## tetragonal Sc-Mn-Co compound ScMnCo (P4mm)
DFT (r2SCAN) results
shear modulus: 58 GPa
Young modulus: 144 GPa